Simulation summary

ωB97M-V//r²SCAN+rVV10 predicts that O2 adsorbed on hydroxylated monoclinic HfO2(001), with 7.6 bridging OH per nm² (coverage 0.95 per nm², intact) (remark: not checked against measurements) has an adsorption energy (negative if bound) of -0.19 eV. rev-vdW-DF2//r²SCAN+rVV10 predicts that GeCl4 on α-cristobalite SiO2(101) with 2.4 trimethylsiloxy and 2.4 OH groups per nm² (undissociated, 0.61 molecules/nm²) (remark: not checked against measurements; distant slab atoms move, so it may depend on the cell's size; one of several forms of this termination) has an adsorption energy (negative if bound) of -0.36 eV. optB88-vdW//rev-vdW-DF2 gives Al/Sc-terminated Al3Sc(111) with adsorbed AlH(CH3)Br (remark: the same calculation in rev-vdW-DF2 missed its lab check; some starts fell apart, so it may be short-lived) an adsorption energy (negative if bound) of -1.78 eV and a formation energy (against Al(s), HBr(g), CH4(g) and H2(g)) of -2.01 eV. rev-vdW-DF2 gives trisilylamine adsorbed on Ir(111), with a quarter layer of O in fcc hollows (2×2) (coverage 0.98 per nm², intact) (remark: not checked against measurements; at best metastable, as a reacted form is lower in r2SCAN+rVV10) an adsorption energy (negative if bound) of -0.63 eV. HSE06-D3//r²SCAN+rVV10 predicts that NH3 adsorbed on Si(100)-(2×1), with one Cl on each dimer atom (coverage 0.85 per nm², intact) (remark: not checked against measurements) has an adsorption energy (negative if bound) of -0.26 eV. RPBE-D3//r²SCAN+rVV10 gives Si(NMe2)4 adsorbed on hydroxylated α-Al2O3(0001), with 15.3 bridging OH per nm² (undissociated, 0.73 molecules/nm²) (remark: not checked against measurements) an adsorption energy (negative if bound) of -0.95 eV. RPBE-D3//r²SCAN+rVV10 gives InCl3 on (2×1) Si0.5Ge0.5(100) with the dimer dangling bonds saturated by hydrogen, one H per dimer atom (undissociated, 0.82 molecules/nm²) (remark: not checked against measurements; one random arrangement of the alloy; counts from the monomer, though the vapour can be largely dimers; at best metastable, as a reacted form is lower in r2SCAN+rVV10) an adsorption energy (negative if bound) of -0.68 eV. ωB97M-V//r²SCAN+rVV10 predicts that SF6 adsorbed on an amorphous Si3N4 surface carrying 4.3 NH2 and 4.3 NH groups per nm² (undissociated, 0.86 molecules/nm²) (remark: not checked against measurements; one small patch, and a learned potential made the glass; the surface is metastable, as it has a lower form) has an adsorption energy (negative if bound) of -0.31 eV. rev-vdW-DF2//r²SCAN+rVV10 predicts that Si2Cl6 on an initially clean, non-crystalline InGaZnO4 surface (undissociated, 0.86 molecules/nm²) (remark: not checked against measurements; one small patch, and a learned potential made the glass; at best metastable, as a reacted form is lower in r2SCAN+rVV10) has an adsorption energy (negative if bound) of -1.58 eV. rev-vdW-DF2 gives CH3CH2CH2CH3 adsorbed on Si-terminated TiSi(210) (axes b < c < a) (remark: this method missed its lab check) an adsorption energy (negative if bound) of -0.49 eV and a formation energy (against CH4(g) and H2(g)) of 1.46 eV. r²SCAN+rVV10//rev-vdW-DF2 gives atomic fluorine adsorbed on molybdenum (110) with nitrogen preadsorbed at 8.0 atoms/nm² (surface cell area 1.12 nm²) (remark: the same calculation in rev-vdW-DF2 missed its lab check on clean surfaces) an adsorption energy (negative if bound) of -4.60 eV and a change in adsorption energy from the clean surface (positive if weaker) of 0.54 eV. r²SCAN+rVV10 predicts that AsMe3 adsorbed on bare Cu(111) (coverage 1.14 per nm², intact) (remark: this method missed its lab check) has an adsorption energy (negative if bound) of -1.46 eV. optB88-vdW//rev-vdW-DF2 gives adsorbed CH3CHNH on Rh(111) (remark: the same calculation in rev-vdW-DF2 missed its lab check) an adsorption energy (negative if bound) of -1.58 eV and a formation energy (against CH4(g), NH3(g) and H2(g)) of 1.10 eV. r²SCAN+rVV10//rev-vdW-DF2 predicts that atomic Cl adsorbed on Ni/Si-terminated NiSi(111) precovered with 6.9 Cl per nm² (surface cell area 1.16 nm²) (remark: the same calculation in rev-vdW-DF2 missed its lab check on clean surfaces; the layer rearranges into a higher form than its reference, and a lower one may exist) has an adsorption energy (negative if bound) of -3.09 eV and a change in adsorption energy from the clean surface (positive if weaker) of 0.89 eV. RPBE//rev-vdW-DF2 gives Al(CH3CH(CH3)O)I2* on Al-terminated Al3Ti(110) (remark: the same calculation in rev-vdW-DF2 missed its lab check) an adsorption energy (negative if bound) of -1.54 eV and a formation energy (against Al(s), CH4(g), H2O(g), HI(g) and H2(g)) of -1.38 eV. vdW-DF2 predicts that SiMe3(OEt) adsorbed on bare Co(0001) (undissociated, 0.68 molecules/nm²) (remark: the same calculation in r2SCAN+rVV10 missed its lab check) has an adsorption energy (negative if bound) of -0.53 eV. ωB97M-V//r²SCAN+rVV10 predicts that AlMe3 adsorbed on fluorinated bixbyite In2O3(111), with 10.1 F per nm² (undissociated, 0.56 molecules/nm²) (remark: not checked against measurements; partly dissociated, with a bond stretched by over 18%; one of several forms of this termination; counts from the monomer, though the vapour can be largely dimers; at best metastable, as a reacted form is lower in r2SCAN+rVV10) has an adsorption energy (negative if bound) of -2.18 eV. r²SCAN+rVV10//rev-vdW-DF2 predicts that SiCl3I adsorbed on C49 TiSi2(021) with Si termination (a < c < b setting) (remark: the same calculation in rev-vdW-DF2 missed its lab check) has an adsorption energy (negative if bound) of -0.44 eV and a formation energy (against HCl(g), SiH4(g), HI(g) and H2(g)) of -3.58 eV. RPBE-D3//r²SCAN+rVV10 gives TaF5 adsorbed on bare Ge(100), with buckled dimers (p(2×2)) (coverage 0.78 per nm², intact) (remark: the same calculation in r2SCAN+rVV10 missed its lab check; counts from the monomer, though the vapour can be largely dimers) an adsorption energy (negative if bound) of -0.62 eV. RPBE-D3//r²SCAN+rVV10 gives SiMe3Cl adsorbed on bare anatase TiO2(101) (undissociated, 0.86 molecules/nm²) (remark: not checked against measurements; at best metastable, as a reacted form is lower in r2SCAN+rVV10) an adsorption energy (negative if bound) of -0.66 eV. rev-vdW-DF2 gives HF adsorbed at the bare (100) facet of TaC (undissociated, 0.78 molecules/nm²) (remark: the same calculation in r2SCAN+rVV10 missed its lab check; at best metastable, as a reacted form is lower in r2SCAN+rVV10) an adsorption energy (negative if bound) of -0.43 eV. RPBE predicts that OH adsorbed on TiN(111) whose next N layer is made up entirely of O, with one H per three O, attached to O (undissociated, 1.08 molecules/nm²) (remark: not checked against measurements; an idealized termination; at best metastable, as a reacted form is lower in r2SCAN+rVV10; a bond of the surface opens) has an adsorption energy (negative if bound) of -3.05 eV. r²SCAN+rVV10 predicts that SiF4 on fluorinated wurtzite ZnO(10-10), surface F density 11.9 × 10¹⁴ cm⁻² (undissociated, 0.75 molecules/nm²) (remark: not checked against measurements; distant slab atoms move, so it may depend on the cell's size; the surface is metastable, as it has a lower form; a bond of the surface opens) has an adsorption energy (negative if bound) of -0.77 eV.